Computed values

With r2SCAN+rVV10, we obtain for AgAlSiSe4 (space group I-4) (at 600 K) a 100 × F_cubic/F_harmonic at classical thermal displacements of 25, a percentage share of four-phonon interactions in the scattering of heat-conducting phonons of 23 and a percentage contribution of tunneling to thermal conductivity of 13.
With r2SCAN+U, we obtain for monoclinic NaFeGe2O6 (space group No. 15) (at a temperature of 300 K) a 100 × F_cubic/F_harmonic at classical thermal displacements of 15, a percentage share of four-phonon interactions in the scattering of heat-conducting phonons of 15 and a percentage contribution of tunneling to thermal conductivity of 16.
With DFT-r2SCAN, we obtain for orthorhombic Ca3NbN3 (space group No. 63) (at a temperature of 600 K) a 100 × F_cubic/F_harmonic at classical thermal displacements of 21, a percentage share of four-phonon interactions in the scattering of heat-conducting phonons of 18 and a percentage contribution of tunneling to thermal conductivity of 15.
Calculations on orthorhombic MgVO3 (space group No. 63) (at a temperature of 300 K) with r2SCAN+U yield a 100 × F_cubic/F_harmonic at classical thermal displacements of 15, a percentage share of four-phonon interactions in the scattering of heat-conducting phonons of 23 and a percentage contribution of tunneling to thermal conductivity of 3.
With DFT-r2SCAN, we obtain for CaScAlSiO6 (space group C2) (at 300 K) a 100 × F_cubic/F_harmonic at classical thermal displacements of 14, a percentage share of four-phonon interactions in the scattering of heat-conducting phonons of 8 and a percentage contribution of tunneling to thermal conductivity of 10.
With DFT-r2SCAN, we obtain for tetragonal GdZnAsO (space group No. 129) (at a temperature of 300 K) a 100 × F_cubic/F_harmonic at classical thermal displacements of 18, a percentage share of four-phonon interactions in the scattering of heat-conducting phonons of 8 and a percentage contribution of tunneling to thermal conductivity of 2.
Calculations on cubic LiCo5S8 (space group No. 216) (at a temperature of 600 K) with DFT-r2SCAN yield a 100 × F_cubic/F_harmonic at classical thermal displacements of 23, a percentage share of four-phonon interactions in the scattering of heat-conducting phonons of 8 and a percentage contribution of tunneling to thermal conductivity of 3.
Calculations on orthorhombic BaCoOS (space group No. 63) (at a temperature of 300 K) with DFT-r2SCAN yield a 100 × F_cubic/F_harmonic at classical thermal displacements of 21, a percentage share of four-phonon interactions in the scattering of heat-conducting phonons of 8 and a percentage contribution of tunneling to thermal conductivity of 4.